Computed values

VRh in P4/mmm, r2SCAN structure by LAK (remark: the lattice has imaginary phonons at 295 K in one or more functionals) => ρλ along the a axis at constant λ 5.05 ×10⁻¹⁶ Ω m², (ρ₀λ)_c, constant mean free path 5.90 ×10⁻¹⁶ Ω m², resistivity times electron mean free path (same λ for all states, from the directional mean of the conductivity) 5.30 ×10⁻¹⁶ Ω m²
filled Re3B-type V$_{3}$PN by TASK (remark: not checked against measurements) => ρλ along the a axis at constant λ 9.89 ×10⁻¹⁶ Ω m², b-axis ρ₀λ figure of merit in the constant-mean-free-path approximation 17.4 ×10⁻¹⁶ Ω m², (ρ₀λ)_c, constant mean free path 9.92 ×10⁻¹⁶ Ω m², product of bulk resistivity and electron mean free path, averaged over current directions, with constant mean free path 11.6 ×10⁻¹⁶ Ω m²
LaIrSi$_{3}$ in No. 107, r2SCAN lattice parameters and atomic positions by DFT-PBEsol => ρλ along the a axis at constant λ 19.7 ×10⁻¹⁶ Ω m², (ρ₀λ)_c, constant mean free path 18.9 ×10⁻¹⁶ Ω m², resistivity times electron mean free path (same λ for all states, from the directional mean of the conductivity) 19.4 ×10⁻¹⁶ Ω m²
Nb$_{2}$B$_{3}$ in No. 63, r²SCAN geometry, c < a < b setting by LAK => ρλ along the a axis at constant λ 10.7 ×10⁻¹⁶ Ω m², b-axis ρ₀λ figure of merit in the constant-mean-free-path approximation 14.7 ×10⁻¹⁶ Ω m², (ρ₀λ)_c, constant mean free path 8.66 ×10⁻¹⁶ Ω m², resistivity times electron mean free path (same λ for all states, from the directional mean of the conductivity) 10.8 ×10⁻¹⁶ Ω m²
NaPt3B in P6/mmm, r2SCAN structure by DFT-HSE06 => ρλ along the a axis at constant λ 15.7 ×10⁻¹⁶ Ω m², (ρ₀λ)_c, constant mean free path 13.0 ×10⁻¹⁶ Ω m², resistivity times electron mean free path (same λ for all states, from the directional mean of the conductivity) 14.7 ×10⁻¹⁶ Ω m²
GeNb$_{3}$S$_{6}$ in No. 193, r2SCAN lattice parameters and atomic positions by DFT-r2SCAN => ρλ along the a axis at constant λ 24.3 ×10⁻¹⁶ Ω m², (ρ₀λ)_c, constant mean free path 300 ×10⁻¹⁶ Ω m², resistivity times electron mean free path (same λ for all states, from the directional mean of the conductivity) 35.0 ×10⁻¹⁶ Ω m²
C14 ReBe$_{2}$, r2SCAN lattice parameters and atomic positions by DFT-PBEsol => ρλ along the a axis at constant λ 11.1 ×10⁻¹⁶ Ω m², (ρ₀λ)_c, constant mean free path 7.49 ×10⁻¹⁶ Ω m², resistivity times electron mean free path (same λ for all states, from the directional mean of the conductivity) 9.56 ×10⁻¹⁶ Ω m²
Nb$_{2}$SnC MAX phase in No. 194 by DFT-PBEsol (remark: not checked against measurements) => ρλ along the a axis at constant λ 9.38 ×10⁻¹⁶ Ω m², (ρ₀λ)_c, constant mean free path 17.3 ×10⁻¹⁶ Ω m², product of bulk resistivity and electron mean free path, averaged over current directions, with constant mean free path 11.1 ×10⁻¹⁶ Ω m²
TiNiAs in No. 62, r2SCAN-relaxed structure, b < a < c by LAK => ρλ along the a axis at constant λ 15.6 ×10⁻¹⁶ Ω m², b-axis ρ₀λ figure of merit in the constant-mean-free-path approximation 28.5 ×10⁻¹⁶ Ω m², (ρ₀λ)_c, constant mean free path 23.6 ×10⁻¹⁶ Ω m², resistivity times electron mean free path (same λ for all states, from the directional mean of the conductivity) 21.2 ×10⁻¹⁶ Ω m²
rock-salt NbC in Fm-3m, r2SCAN structure by DFT-HSE06 => resistivity–mean free path product, constant-λ approximation 7.18 ×10⁻¹⁶ Ω m²
ZrReSi in P-62m, r2SCAN structure by DFT-HSE06 => ρλ along the a axis at constant λ 61.1 ×10⁻¹⁶ Ω m², (ρ₀λ)_c, constant mean free path 21.0 ×10⁻¹⁶ Ω m², resistivity times electron mean free path (same λ for all states, from the directional mean of the conductivity) 37.3 ×10⁻¹⁶ Ω m²
LaRh$_{2}$Si$_{2}$ in No. 139, r2SCAN lattice parameters and atomic positions by r2SCAN + spin-orbit coupling => ρλ along the a axis at constant λ 20.0 ×10⁻¹⁶ Ω m², (ρ₀λ)_c, constant mean free path 11.2 ×10⁻¹⁶ Ω m², resistivity times electron mean free path (same λ for all states, from the directional mean of the conductivity) 15.8 ×10⁻¹⁶ Ω m²
YNiP in No. 194, r2SCAN lattice parameters and atomic positions by LAK => ρλ along the a axis at constant λ 14.8 ×10⁻¹⁶ Ω m², (ρ₀λ)_c, constant mean free path 19.0 ×10⁻¹⁶ Ω m², resistivity times electron mean free path (same λ for all states, from the directional mean of the conductivity) 16.0 ×10⁻¹⁶ Ω m²
Al$_{3}$Ni in No. 62 by DFT-r2SCAN (remark: not checked against measurements) => ρλ along the a axis at constant λ 18.2 ×10⁻¹⁶ Ω m², b-axis ρ₀λ figure of merit in the constant-mean-free-path approximation 12.5 ×10⁻¹⁶ Ω m², (ρ₀λ)_c, constant mean free path 16.1 ×10⁻¹⁶ Ω m², product of bulk resistivity and electron mean free path, averaged over current directions, with constant mean free path 15.2 ×10⁻¹⁶ Ω m²
Pd2Be in I4/mmm by DFT-HSE06 (remark: not checked against measurements) => ρλ along the a axis at constant λ 8.97 ×10⁻¹⁶ Ω m², (ρ₀λ)_c, constant mean free path 9.79 ×10⁻¹⁶ Ω m², product of bulk resistivity and electron mean free path, averaged over current directions, with constant mean free path 9.23 ×10⁻¹⁶ Ω m²
SrHg$_{2}$In$_{2}$ in No. 139, r2SCAN lattice parameters and atomic positions by r2SCAN + spin-orbit coupling => ρλ along the a axis at constant λ 13.8 ×10⁻¹⁶ Ω m², (ρ₀λ)_c, constant mean free path 24.6 ×10⁻¹⁶ Ω m², resistivity times electron mean free path (same λ for all states, from the directional mean of the conductivity) 16.2 ×10⁻¹⁶ Ω m²
γ-MoNi$_{3}$, with lattice parameters ordered a < b by DFT-HSE06 (remark: not checked against measurements; this method has a lower state, which isn't used) => ρλ along the a axis at constant λ 26.3 ×10⁻¹⁶ Ω m², b-axis ρ₀λ figure of merit in the constant-mean-free-path approximation 4.70 ×10⁻¹⁶ Ω m², (ρ₀λ)_c, constant mean free path 26.9 ×10⁻¹⁶ Ω m², product of bulk resistivity and electron mean free path, averaged over current directions, with constant mean free path 10.4 ×10⁻¹⁶ Ω m²
Sr$_{2}$N in No. 166, r2SCAN lattice parameters and atomic positions by DFT-PBEsol (remark: without dispersion, so weakly bound layers or chains may lie too far apart) => ρλ along the a axis at constant λ 26.2 ×10⁻¹⁶ Ω m², (ρ₀λ)_c, constant mean free path 210 ×10⁻¹⁶ Ω m², resistivity times electron mean free path (same λ for all states, from the directional mean of the conductivity) 36.9 ×10⁻¹⁶ Ω m²
CrB-type ZrAl, r2SCAN-relaxed structure, a < c < b by DFT-HSE06 => ρλ along the a axis at constant λ 7.31 ×10⁻¹⁶ Ω m², b-axis ρ₀λ figure of merit in the constant-mean-free-path approximation 23.3 ×10⁻¹⁶ Ω m², (ρ₀λ)_c, constant mean free path 21.5 ×10⁻¹⁶ Ω m², resistivity times electron mean free path (same λ for all states, from the directional mean of the conductivity) 13.3 ×10⁻¹⁶ Ω m²
Y$_{5}$Ru$_{2}$ in No. 15, r²SCAN geometry, b < c < a setting by r2SCAN + spin-orbit coupling => resistivity times electron mean free path (same λ for all states, from the directional mean of the conductivity) 33.7 ×10⁻¹⁶ Ω m²
Zr$_{5}$ZnSn$_{3}$ in No. 193, r2SCAN lattice parameters and atomic positions by DFT-r2SCAN => ρλ along the a axis at constant λ 39.9 ×10⁻¹⁶ Ω m², (ρ₀λ)_c, constant mean free path 11.2 ×10⁻¹⁶ Ω m², resistivity times electron mean free path (same λ for all states, from the directional mean of the conductivity) 21.6 ×10⁻¹⁶ Ω m²
MgAu$_{2}$Ga in No. 194, r2SCAN lattice parameters and atomic positions by LAK => ρλ along the a axis at constant λ 11.5 ×10⁻¹⁶ Ω m², (ρ₀λ)_c, constant mean free path 25.9 ×10⁻¹⁶ Ω m², resistivity times electron mean free path (same λ for all states, from the directional mean of the conductivity) 14.2 ×10⁻¹⁶ Ω m²
PdCd in P4/mmm by r2SCAN + spin-orbit coupling (remark: not checked against measurements) => ρλ along the a axis at constant λ 14.8 ×10⁻¹⁶ Ω m², (ρ₀λ)_c, constant mean free path 8.54 ×10⁻¹⁶ Ω m², product of bulk resistivity and electron mean free path, averaged over current directions, with constant mean free path 11.9 ×10⁻¹⁶ Ω m²
Sr3In4Pb in Cmcm, r2SCAN structure, axes a < b < c by r2SCAN + spin-orbit coupling => ρλ along the a axis at constant λ 54.3 ×10⁻¹⁶ Ω m², b-axis ρ₀λ figure of merit in the constant-mean-free-path approximation 85.0 ×10⁻¹⁶ Ω m², (ρ₀λ)_c, constant mean free path 143 ×10⁻¹⁶ Ω m², resistivity times electron mean free path (same λ for all states, from the directional mean of the conductivity) 80.8 ×10⁻¹⁶ Ω m²